At the GGA-PBEsol level, a neutral Ag vacancy (site 1 of 2) in CrAg3S4 in I-42m (32-atom cell, from the pure elements) shows a formation energy of 0.46 eV.

At the rev-vdW-DF2 level, the neutral Ti_i defect in monoclinic RbTi5Se8 (rubidium titanium selenide) in No. 12 (supercell size: 28 atoms) shows a mean density of states in a window of roughly ±0.4 eV centred on EF of 0.726 states/eV per atom.

At the GAM level, the Bi_Sr defect (8-fold site) in monoclinic Sr2GeO4 in No. 14 (1 out of 8) (remark: doubtful: it includes the strain energy of another functional's geometry) shows a substitution energy E_sub of 5.26 eV.

At the HSE level, CaLa2Ag6 in P6/mmm shows a mean density of states in a window of roughly ±0.4 eV centred on EF of 0.570 states/eV per atom.

At the r²SCAN+rVV10 level, the Bi_Se defect (site 2 of 3) in monoclinic Ta2PdSe6 (tantalum palladium selenide) in No. 12 (1 out of 18) shows a mean density of states in a window of roughly ±0.4 eV centred on EF of 0.267 states/eV per atom.

According to r²SCAN+SOC, HfZrMoIr in F-43m has a mean density of states in a window of roughly ±0.2 eV centred on EF of 0.805 states/eV per atom and an average Fermi velocity of 3.967 10⁵ m/s.

At the r²SCAN+D3(BJ) level, the Sb_S defect (site 3 of 3) in monoclinic HfS3 (hafnium sulfide) in No. 11 (1 out of 24) shows a total magnetic moment per cell of 1 μ_B and a largest local spin magnetic moment μ_spin of 0.315 μ_B.

According to HISS, a two-dimensional crystal of RuS (ruthenium sulfide) (remark: doubtful) has a work function of 4.93 eV.